Calculated properties

Q: What does r²SCAN+rVV10 give for orthorhombic Cs$_{2}$Ag$_{2}$TiTe$_{4}$ in C222?
A: The per-atom electron population of the occupied Te(5s) states is 1.8, the band center ε_5s − E$_{VBM}$ of occupied Te states is -10.78 eV, the per-atom electron population of the occupied Te(5p) states is 4.8 and the band center ε_5p − E$_{VBM}$ of occupied Te states is -2.06 eV.

Q: What does r²SCAN give for hexagonal Nb$_{3}$C$_{2}$P in P6$_{3}$/mmc?
A: The per-atom electron population of the occupied Nb(4d) states is 4.0, the per-atom electron population of the occupied C(2p) states is 3.2, the barycentre of the filled part of the C 2p band referenced to the Fermi energy is -4.55 eV, the per-atom electron population of the occupied P(3p) states is 3.5 and the barycentre of the filled part of the P 3p band referenced to the Fermi energy is -4.30 eV.

Task: estimate the r²SCAN+U result for monoclinic NaNi(SO$_{4}$)F in C2/c.
Answer: per-atom electron population of the occupied F(2p) states 5.8 and band center ε_2p − E$_{VBM}$ of occupied F states -3.14 eV

Task: estimate the r²SCAN result for tetragonal ordered Ni$_{3}$Ga$_{0.75}$Al$_{0.25}$ in P4/mmm.
Answer: per-atom electron population of the occupied Ni(3d) states 8.8, barycentre of the filled part of the Ni 3d band referenced to the Fermi energy -2.00 eV, per-atom electron population of the occupied Ga(4s) states 1.3, barycentre of the filled part of the Ga 4s band referenced to the Fermi energy -7.43 eV, per-atom electron population of the occupied Ga(4p) states 2.5 and barycentre of the filled part of the Ga 4p band referenced to the Fermi energy -4.37 eV

Q: What does r²SCAN give for monoclinic Ca$_{4}$Cu$_{5}$Si$_{3}$ in Cm?
A: The per-atom electron population of the occupied Cu(3d) states is 9.8, the barycentre of the filled part of the Cu 3d band referenced to the Fermi energy is -3.23 eV, the per-atom electron population of the occupied Si(3p) states is 3.8 and the barycentre of the filled part of the Si 3p band referenced to the Fermi energy is -2.79 eV.

Q: What does r²SCAN give for Pr3InO in Pm-3m?
A: The per-atom electron population of the occupied O(2p) states is 4.8 and the barycentre of the filled part of the O 2p band referenced to the Fermi energy is -5.59 eV.

Q: What does r²SCAN give for SrSnSi in C2/m?
A: The per-atom electron population of the occupied Sn(5s) states is 1.5, the barycentre of the filled part of the Sn 5s band referenced to the Fermi energy is -7.70 eV, the per-atom electron population of the occupied Sn(5p) states is 3.0, the barycentre of the filled part of the Sn 5p band referenced to the Fermi energy is -2.89 eV, the per-atom electron population of the occupied Si(3p) states is 3.3 and the barycentre of the filled part of the Si 3p band referenced to the Fermi energy is -3.16 eV.

Q: What does r²SCAN give for orthorhombic MnPt$_{3}$Cu in Cmcm?
A: The per-atom electron population of the occupied Mn(3d) states is 5.5, the barycentre of the filled part of the Mn 3d band referenced to the Fermi energy is -2.94 eV, the per-atom electron population of the occupied Pt(5d) states is 9.1, the barycentre of the filled part of the Pt 5d band referenced to the Fermi energy is -3.27 eV, the per-atom electron population of the occupied Cu(3d) states is 9.7 and the barycentre of the filled part of the Cu 3d band referenced to the Fermi energy is -2.47 eV.

Task: estimate the r²SCAN+rVV10 result for BaAg2Bi2 in P21/m.
Answer: per-atom electron population of the occupied Bi(6p) states 4.0 and barycentre of the filled part of the Bi 6p band referenced to the Fermi energy -2.45 eV

Task: estimate the r²SCAN result for tetragonal YHgPb$_{2}$ in P4/mmm.
Answer: per-atom electron population of the occupied Pb(6p) states 2.7 and barycentre of the filled part of the Pb 6p band referenced to the Fermi energy -2.68 eV

Q: What does r²SCAN give for hexagonal Ni$_{12}$Cu$_{2}$Si$_{7}$ in P$\bar{6}$?
A: The per-atom electron population of the occupied Ni(3d) states is 8.9, the barycentre of the filled part of the Ni 3d band referenced to the Fermi energy is -2.35 eV, the per-atom electron population of the occupied Cu(3d) states is 9.7, the barycentre of the filled part of the Cu 3d band referenced to the Fermi energy is -3.46 eV, the per-atom electron population of the occupied Si(3p) states is 3.1 and the barycentre of the filled part of the Si 3p band referenced to the Fermi energy is -5.01 eV.

Task: estimate the r²SCAN result for Y6Rh2Sn in Immm.
Answer: per-atom electron population of the occupied Sn(5p) states 3.2 and barycentre of the filled part of the Sn 5p band referenced to the Fermi energy -2.42 eV

Task: estimate the r²SCAN result for tetragonal SrRhPdSn$_{2}$ in P4/nmm.
Answer: per-atom electron population of the occupied Sn(5p) states 2.8 and barycentre of the filled part of the Sn 5p band referenced to the Fermi energy -2.85 eV

Q: What does r²SCAN+rVV10 give for La6SbP3S2 in C2/m?
A: The per-atom electron population of the occupied La(5d) states is 2.0, the per-atom electron population of the occupied La(4f) states is 0.2, the barycentre of the filled part of the La 4f band referenced to the Fermi energy is -2.23 eV, the per-atom electron population of the occupied Sb(5s) states is 1.4, the barycentre of the filled part of the Sb 5s band referenced to the Fermi energy is -8.90 eV and the per-atom electron population of the occupied Sb(5p) states is 3.6.

Q: What does r²SCAN give for orthorhombic BaAu$_{10}$In$_{2}$ in Fmmm?
A: The per-atom electron population of the occupied In(5p) states is 2.5 and the barycentre of the filled part of the In 5p band referenced to the Fermi energy is -4.14 eV.

Task: estimate the r²SCAN+rVV10 result for triclinic C$_{28}$H$_{28}$Br$_{2}$N$_{4}$O$_{10}$Zn in P$\bar{1}$.
Answer: per-atom electron population of the occupied N(2p) states 3.6, band center ε_2p − E$_{VBM}$ of occupied N states -5.53 eV, per-atom electron population of the occupied H(1s) states 0.6, band center ε_1s − E$_{VBM}$ of occupied H states -6.63 eV, per-atom electron population of the occupied Zn(3d) states 10 and band center ε_3d − E$_{VBM}$ of occupied Zn states -4.61 eV

Task: estimate the r²SCAN result for cubic SrCu$_{5}$ in F$\bar{4}$3m.
Answer: per-atom electron population of the occupied Cu(3d) states 9.8 and barycentre of the filled part of the Cu 3d band referenced to the Fermi energy -3.04 eV

Q: What does r²SCAN+U give for orthorhombic BaTm$_{2}$CuO$_{5}$ in Pnma?
A: The per-atom electron population of the occupied Ba(5p) states is 5.9, the band center ε_5p − E$_{VBM}$ of occupied Ba states is -10.91 eV, the per-atom electron population of the occupied Tm(5d) states is 1.3, the band center ε_5d − E$_{VBM}$ of occupied Tm states is -2.79 eV, the per-atom electron population of the occupied Cu(3d) states is 9.2 and the band center ε_3d − E$_{VBM}$ of occupied Cu states is -3.54 eV.

Q: What does r²SCAN+rVV10 give for tetragonal La$_{5}$IrS$_{4}$ in I4/mmm?
A: The per-atom electron population of the occupied La(5d) states is 2.0, the per-atom electron population of the occupied La(4f) states is 0.2, the barycentre of the filled part of the La 4f band referenced to the Fermi energy is -2.51 eV, the per-atom electron population of the occupied Ir(5d) states is 8.0, the barycentre of the filled part of the Ir 5d band referenced to the Fermi energy is -2.61 eV and the per-atom electron population of the occupied S(3p) states is 4.5.

Task: estimate the r²SCAN result for monoclinic La$_{3}$CoZn in C2/m.
Answer: per-atom electron population of the occupied Zn(3d) states 9.9 and barycentre of the filled part of the Zn 3d band referenced to the Fermi energy -7.09 eV

Q: What does r²SCAN give for Rh2PdAl8 in P-1?
A: The per-atom electron population of the occupied Rh(4d) states is 8.5, the barycentre of the filled part of the Rh 4d band referenced to the Fermi energy is -3.12 eV, the per-atom electron population of the occupied Pd(4d) states is 9.3, the barycentre of the filled part of the Pd 4d band referenced to the Fermi energy is -4.04 eV, the per-atom electron population of the occupied Al(3p) states is 2.1 and the barycentre of the filled part of the Al 3p band referenced to the Fermi energy is -3.99 eV.

Task: estimate the r²SCAN+rVV10 result for rhombohedral K$_{3}$Ce$_{3}$PaS$_{8}$ in R$\bar{3}$m.
Answer: per-atom electron population of the occupied K(3p) states 6.0, band center ε_3p − E$_{VBM}$ of occupied K states -14.72 eV, per-atom electron population of the occupied Ce(5d) states 1.7, per-atom electron population of the occupied Ce(4f) states 1.2, band center ε_4f − E$_{VBM}$ of occupied Ce states -0.60 eV and per-atom electron population of the occupied Pa(6d) states 2.4

Q: What does r²SCAN give for Ba2AlSn3 in Cm?
A: The per-atom electron population of the occupied Sn(5p) states is 3.2 and the barycentre of the filled part of the Sn 5p band referenced to the Fermi energy is -2.43 eV.

Task: estimate the r²SCAN result for Nb5Si3N in P63/mcm.
Answer: per-atom electron population of the occupied Nb(4d) states 4.2, barycentre of the filled part of the Nb 4d band referenced to the Fermi energy -3.11 eV, per-atom electron population of the occupied Si(3p) states 2.8, barycentre of the filled part of the Si 3p band referenced to the Fermi energy -3.81 eV, per-atom electron population of the occupied N(2p) states 4.0 and barycentre of the filled part of the N 2p band referenced to the Fermi energy -5.84 eV

Q: What does r²SCAN give for Ba4Sr5 in P63/mcm?
A: The per-atom electron population of the occupied Ba(5p) states is 6.0 and the barycentre of the filled part of the Ba 5p band referenced to the Fermi energy is -14.71 eV.

Q: What does r²SCAN give for tetragonal TiNi$_{2}$Ru in P4/mmm?
A: The per-atom electron population of the occupied Ti(3d) states is 2.9, the barycentre of the filled part of the Ti 3d band referenced to the Fermi energy is -2.50 eV, the per-atom electron population of the occupied Ni(3d) states is 8.8, the barycentre of the filled part of the Ni 3d band referenced to the Fermi energy is -2.17 eV, the per-atom electron population of the occupied Ru(4d) states is 7.5 and the barycentre of the filled part of the Ru 4d band referenced to the Fermi energy is -2.72 eV.

Task: estimate the r²SCAN+rVV10 result for monoclinic SrAcAlS$_{4}$ in P2$_{1}$/m.
Answer: per-atom electron population of the occupied Al(3p) states 1.7, per-atom electron population of the occupied Ac(6d) states 1.8, per-atom electron population of the occupied Ac(5f) states 0.5, band center ε_5f − E$_{VBM}$ of occupied Ac states -2.98 eV, per-atom electron population of the occupied S(3p) states 4.9 and band center ε_3p − E$_{VBM}$ of occupied S states -1.98 eV

Task: estimate the r²SCAN+rVV10 result for Sr2BiInTe5 in Cmc21.
Answer: per-atom electron population of the occupied Bi(6s) states 2.0, band center ε_6s − E$_{VBM}$ of occupied Bi states -10.50 eV, per-atom electron population of the occupied Bi(6p) states 2.5, per-atom electron population of the occupied In(5s) states 1.1, band center ε_5s − E$_{VBM}$ of occupied In states -5.93 eV and per-atom electron population of the occupied In(5p) states 1.8

Q: What does r²SCAN give for rhombohedral La$_{2}$YCu$_{2}$Al$_{7}$ in R$\bar{3}$m?
A: The per-atom electron population of the occupied Cu(3d) states is 9.7, the barycentre of the filled part of the Cu 3d band referenced to the Fermi energy is -3.76 eV, the per-atom electron population of the occupied Al(3p) states is 2.3 and the barycentre of the filled part of the Al 3p band referenced to the Fermi energy is -3.08 eV.

Q: What does r²SCAN give for Sc3Zn7Al2 in R-3m?
A: The per-atom electron population of the occupied Sc(3d) states is 2.2, the barycentre of the filled part of the Sc 3d band referenced to the Fermi energy is -1.49 eV, the per-atom electron population of the occupied Zn(3d) states is 9.9, the barycentre of the filled part of the Zn 3d band referenced to the Fermi energy is -7.72 eV, the per-atom electron population of the occupied Al(3p) states is 3.0 and the barycentre of the filled part of the Al 3p band referenced to the Fermi energy is -3.83 eV.

Q: What does r²SCAN give for orthorhombic AgZrTiS$_{4}$ in Imm2?
A: The per-atom electron population of the occupied Ag(4d) states is 9.7, the barycentre of the filled part of the Ag 4d band referenced to the Fermi energy is -4.39 eV, the per-atom electron population of the occupied Zr(4d) states is 2.6, the per-atom electron population of the occupied Ti(3d) states is 2.6, the barycentre of the filled part of the Ti 3d band referenced to the Fermi energy is -3.08 eV and the per-atom electron population of the occupied S(3p) states is 4.7.

Task: estimate the r²SCAN result for YRuGe2 in P21/m.
Answer: per-atom electron population of the occupied Ge(4p) states 2.8 and barycentre of the filled part of the Ge 4p band referenced to the Fermi energy -3.57 eV